First-principles data

## baddeleyite-type HfO₂, complex of a Li interstitial and La at the Hf position, charge +1, spin 1/2, about C1 symmetry, nucleus: O with 1 Li at 2.02 Å, 2 Hf at 2.03 to 2.11 Å, 1 O at 2.13 Å and 1 La at 2.45 Å, 2.13 Å from the atom with the most spin
r2SCAN on HSE06 geometries results
¹⁷O quadrupole coupling constant: -5.19 MHz
site spin magnetisation (Voronoi-cell integration): 0.359 electrons

## wurtzite ZnO, Pd at the Zn position, charge +2, spin 1, about C3v symmetry, nucleus: O with 4 Zn at 1.94 to 1.98 Å, 4.97 Å from the atom with the most spin, mean of 6 alike
r2SCAN on HSE06 geometries results
¹⁷O quadrupole coupling constant: -0.42 MHz
site spin magnetisation (Voronoi-cell integration): 0.017 electrons

## rutile SnO₂ in No. 136, S at the O position, charge +1, spin 1/2, about C2v symmetry, nucleus: O with 3 Sn at 2.07 to 2.08 Å, 2.9 Å from the atom with the most spin, mean of 4 alike
r2SCAN on HSE06 geometries results
remark: this charge is never the stable one
¹⁷O quadrupole coupling constant: 5.83 MHz
site spin magnetisation (Voronoi-cell integration): 0.030 electrons

## tetragonal TiSrO₃, Co at the Ti position, charge +1, spin 1, about C1 symmetry, nucleus: O with 1 Ti at 1.88 Å, 1 Co at 1.99 Å and 3 Sr at 2.68 to 2.77 Å, 1.99 Å from the atom with the most spin
r2SCAN on HSE06 geometries results
remark: a lower, rearranged state exists; some of the distortion may be the host's own
¹⁷O quadrupole coupling constant: -4.66 MHz
site spin magnetisation (Voronoi-cell integration): -0.019 electrons

## α-quartz SiO2 in P3221, Al on Si's site next to interstitial Na, charge +1, spin 1/2, about C1 symmetry, nucleus: O with 1 Si at 1.68 Å and 1 Al at 1.81 Å, with the most spin
r2SCAN on HSE06 geometries results
remark: HSE06, which gave the structure, may spread the hole too far
¹⁷O quadrupole coupling constant: -7.71 MHz
site spin magnetisation (Voronoi-cell integration): 0.533 electrons

## corundum (Al₂O₃), complex of Cl at the O position and C at the Al position, charge +1, spin 1/2, about C1 symmetry, nucleus: O with 1 C at 1.41 Å and 3 Al at 1.90 to 2.17 Å, 1.41 Å from the atom with the most spin
r2SCAN on HSE06 geometries results
¹⁷O quadrupole coupling constant: -7.87 MHz
site spin magnetisation (Voronoi-cell integration): 0.056 electrons

## ordered Hf₀.₅Zr₀.₅O₂ in No. 7, complex of Ti at the Hf position and Mg at the Hf position, polar orthorhombic phase, Hf and Zr in alternate (001) planes, charge -1, spin 1/2, about C1 symmetry, nucleus: O with 1 Ti at 1.78 Å, 1 Zr at 2.22 Å and 1 Mg at 2.34 Å, 2.71 Å from the atom with the most spin
r2SCAN on HSE06 geometries results
remark: this charge is never the stable one
¹⁷O quadrupole coupling constant: -0.67 MHz
site spin magnetisation (Voronoi-cell integration): 0.038 electrons

## cubic Y₂O₃ in No. 206, complex of Zr at the Y position and Zr at the Y position, charge -1, spin 1/2, on the Y site with 6 O at a mean 2.28 Å and the Y site with 6 O at a mean 2.28 Å, about C1 symmetry, nucleus: O with 4 Y at 2.24 to 2.34 Å, 4.05 Å from the atom with the most spin
r2SCAN on HSE06 geometries results
¹⁷O quadrupole coupling constant: -0.84 MHz
site spin magnetisation (Voronoi-cell integration): 0.042 electrons

## hexagonal La2O3 in P-3m1, Fe on La's site, charge +2, spin 7/2, about Cs symmetry, nucleus: O with 5 La at 2.64 to 2.78 Å and 3 O at 2.66 to 3.02 Å, 3.28 Å from the atom with the most spin, mean of 2 alike
r2SCAN on HSE06 geometries results
¹⁷O quadrupole coupling constant: -13.1 MHz
site spin magnetisation (Voronoi-cell integration): 0.749 electrons

## rutile TiO₂, Mo at the Ti position, charge -1, spin 3/2, about D2h symmetry, nucleus: O with 3 Ti at 1.93 to 2.02 Å, 3.48 Å from the atom with the most spin, mean of 4 alike
PBEsol on HSE06 geometries results
remark: the sign means little, as η is near 1
¹⁷O quadrupole coupling constant: 0.97 MHz

## alpha-quartz GeO2 in P3121, Al on Ge's site next to interstitial H, charge +1, spin 1/2, about C1 symmetry, nucleus: O with 1 Al at 1.70 Å and 1 Ge at 1.73 Å, 2.7 Å from the atom with the most spin
r2SCAN on HSE06 geometries results
remark: HSE06, which gave the structure, may spread the hole too far
¹⁷O quadrupole coupling constant: -4.75 MHz
site spin magnetisation (Voronoi-cell integration): 0.170 electrons

## baddeleyite (ZrO₂), complex of N at the O position and Cl at the O position, charge +1, spin 1/2, on the O site with 3 Zr at a mean 2.09 Å and the O site with 3 Zr at a mean 2.09 Å, about C1 symmetry, nucleus: O with 3 Zr at 2.04 to 2.22 Å, 2.77 Å from the atom with the most spin
r2SCAN on HSE06 geometries results
remark: this charge is never the stable one
¹⁷O quadrupole coupling constant: -0.71 MHz
site spin magnetisation (Voronoi-cell integration): 0.036 electrons

## HfSiO4 in I41/amd, Zn on Hf's site, charge -1, spin 1/2, about Cs symmetry, nucleus: O with 1 Si at 1.61 Å and 2 Hf at 2.12 to 2.25 Å, 2.67 Å from the atom with the most spin, mean of 2 alike
r2SCAN on HSE06 geometries results
remark: this charge is never the stable one
¹⁷O quadrupole coupling constant: -2.21 MHz
site spin magnetisation (Voronoi-cell integration): 0.029 electrons

## periclase (MgO), complex of Na at the Mg position and Na at the Mg position, charge 0, spin 1, about D2h symmetry, nucleus: O with 6 Mg at 2.11 to 2.20 Å, 2.65 Å from the atom with the most spin, mean of 2 alike
r2SCAN on HSE06 geometries results
remark: HSE06, which gave the structure, may spread the hole too far
¹⁷O quadrupole coupling constant: -3.67 MHz
site spin magnetisation (Voronoi-cell integration): 0.202 electrons

## β-Ga₂O₃, complex of Fe at the Ga position and Ca at the Ga position, charge +1, spin 3/2, on the Ga site with 6 O at a mean 2.00 Å and the Ga site with 6 O at a mean 2.00 Å, about C1 symmetry, nucleus: O with 1 Fe at 1.87 Å and 2 Ga at 1.89 to 1.93 Å, 1.87 Å from the atom with the most spin
r2SCAN on HSE06 geometries results
remark: the ground state is unsure
¹⁷O quadrupole coupling constant: 6.79 MHz
site spin magnetisation (Voronoi-cell integration): 0.071 electrons

## zircon-type ZrSiO₄, complex of a H interstitial and Al at the Si position, charge -1, spin 1/2, about C1 symmetry, nucleus: O with 1 Si at 1.61 Å and 2 Zr at 2.17 to 2.19 Å, 2.17 Å from the atom with the most spin
r2SCAN on HSE06 geometries results
remark: this charge is never the stable one; the sign means little, as η is near 1
¹⁷O quadrupole coupling constant: -2.57 MHz